Within r2SCAN, the ISF lying in the (111) plane of cadmium telluride [F-43m] (electron concentration 2×10²⁰ cm⁻³) is found to have an expansion normal to the fault of 0.021 Å.
Within r2SCAN, the (0001) I3 (T2) stacking fault in beryllia [P63mc] is found to have an expansion normal to the fault of 0.01 Å and a step in an electron's potential energy across the fault (going towards the cation face) of -0.264 eV.
Within r2SCAN, the superlattice intrinsic stacking fault (SISF) on (111) in Cu3Au [Pm-3m] (fault vector 1/3[-1-12]) (remark: rough) is found to have an expansion normal to the fault of 0.02 Å.
Within r2SCAN, the (111) coherent twin boundary in gallium(III) arsenide [F-43m] (rotation twin, 2% biaxial tensile strain in the plane) is found to have an expansion normal to the fault of 0.021 Å and a step in an electron's potential energy across the fault (going towards the cation face) of 0.006 eV.
The (111) coherent twin boundary in gallium antimonide [F-43m] (rotation twin, electron density of 10×10²⁰ /cm³ in the conduction band) was studied in r2SCAN, where its expansion normal to the fault equals -0.008 Å.
The ISF lying in the (111) plane of indium(III) phosphide [F-43m] (in a short simulation cell) was studied in r2SCAN, where its expansion normal to the fault equals 0.014 Å.
The (111) coherent twin boundary in zinc(II) sulfide [F-43m] (rotation twin, hole density of 2×10²⁰ /cm³ in the valence band) was studied in r2SCAN, where its expansion normal to the fault equals 0.011 Å.
Within r2SCAN, the I2 stacking fault on (0001) in zinc(II) oxide [P63mc] (at a hole carrier density nh of 2×10^20 cm^-3) is found to have an expansion normal to the fault of 0.022 Å.
Within r2SCAN, the (0001) I1 intrinsic stacking fault in zirconium [P63/mmc] (2% biaxial tensile strain in the plane) (remark: rough) is found to have an expansion normal to the fault of 0.04 Å.
Within r2SCAN, the (11-20) prismatic stacking fault in indium(III) nitride [P63mc] (fault vector 1/2[1-101]) is found to have an expansion normal to the fault of 0.224 Å.
Within r2SCAN, the single Shockley stacking fault (3,1) on (0001) in SiC [P63mc] (4H polytype, Zhdanov numbers counted towards the Si face, with 2×10²⁰ free electrons per cm³) is found to have an expansion normal to the fault of -0.003 Å.
The shifted (110) antiphase boundary in aluminum arsenide [F-43m] (with an in-plane translation away from the ideal structure) was studied in r2SCAN, where its expansion normal to the fault equals 0.291 Å.
The (110) antiphase boundary in ruthenium aluminide [Pm-3m] (1/2[1-11] shift, relaxed sideways from the ideal position, strained 3% in tension perpendicular to the fault, work against the constant load included) was studied in r2SCAN (remark: rough), where its expansion normal to the fault equals 0.21 Å.
The complex stacking fault (CSF) on (111) in Cu3Pt [Pm-3m] (fault vector 1/6[11-2]) was studied in r2SCAN (remark: rough), where its expansion normal to the fault equals 0.02 Å.
The I2 stacking fault on (0001) in indium(III) arsenide [P63mc] was studied in r2SCAN, where its expansion normal to the fault equals -0.024 Å and its step in an electron's potential energy across the fault (going towards the cation face) equals -0.022 eV.
The superlattice intrinsic stacking fault (SISF) on (111) in Cu3Pd [Pm-3m] (fault vector 1/3[-1-12]) was studied in r2SCAN (remark: rough), where its expansion normal to the fault equals -0.02 Å.